Calculated properties

GaN (0001) face bearing NH3 on one in four first-layer Ga atoms and NH2 on all the others, once F has displaced 8.6 NH2/nm², 1.05 nm² slab cell | HSE06//r2SCAN+rVV10 (remark: the polar slab has an unscreened field) | change in the vacuum level from the unmodified surface, with potentials aligned deep in the slab 2.11 eV
otherwise bare amorphous HfO2 slab carrying 2.5 adsorbed HBr per nm², 1.20 nm² slab cell | RPBE//r2SCAN+rVV10 (remark: a rebuilt layer, which a real surface needn't reach; one patch of a glass that a learned potential made) | change in the vacuum level from the unmodified surface, with potentials aligned deep in the slab 0.11 eV
structurally rearranged NH2- and NH-functionalized amorphous Si3N4 with chlorine in place of 1.7 NH2 groups per square nanometer, 1.16 nm² slab cell | RPBE//r2SCAN+rVV10 (remark: one patch of a glass that a learned potential made) | change in the vacuum level from the unmodified surface, with potentials aligned deep in the slab 0.54 eV
clean p(2×2)-reconstructed Ge(100) surface with asymmetric (buckled) dimers after uptake of 6.3 HF/nm², 1.28 nm² slab cell | r2SCAN+rVV10 (remark: a rebuilt layer, which a real surface needn't reach; this method missed its lab check on level shifts) | change in the vacuum level from the unmodified surface, with potentials aligned deep in the slab 0.82 eV
initially bare α-quartz SiO2(0001), closed by siloxane bridges, after adsorbing 1.4 HF per nm², 1.44 nm² cell | HSE06//r2SCAN+rVV10 (remark: a rebuilt layer, which a real surface needn't reach) | change in the vacuum level from the unmodified surface, with potentials aligned deep in the slab -0.03 eV
Si0.5Ge0.5(100)-(2×1) with one H per dimer atom, after adsorption of 0.8 HF per nm², 1.23 nm² slab cell | HSE06//r2SCAN+rVV10 (remark: a rebuilt layer, which a real surface needn't reach; one random arrangement of the alloy; r2SCAN+rVV10 missed its lab check on level shifts) | change in the vacuum level from the unmodified surface, with potentials aligned deep in the slab 0.08 eV
fluorinated monoclinic ZrO2(-111) (restructured, F-bearing) after a surface uptake of 3.0 HF nm⁻², 1.33 nm² slab cell | r2SCAN+rVV10 (remark: a rebuilt layer, which a real surface needn't reach) | change in the vacuum level from the unmodified surface, with potentials aligned deep in the slab -0.07 eV
H adsorbed on clean InP(110), coverage 2.7 nm⁻², 1.47 nm² slab cell | r2SCAN+rVV10 (remark: this method missed its lab check on level shifts) | change in the vacuum level from the unmodified surface, with potentials aligned deep in the slab -0.08 eV